Simulation summary

Calculations on $\mathrm{Va_{Ba}}^{0}$ (next to 8 Au and 4 Si) in Au3 Ba2 Si1 (Pmm2) (simulation box of 24 atoms) with MS-PBEl yield a D(E) averaged from about 0.4 eV below to about 0.4 eV above E$_F$ of 0.518 states/eV per atom.
With optPBE-vdW, we obtain for Mg4IrCu (P4/mmm) a D(E) averaged from about 0.4 eV below to about 0.4 eV above E$_F$ of 0.305 states/eV per atom.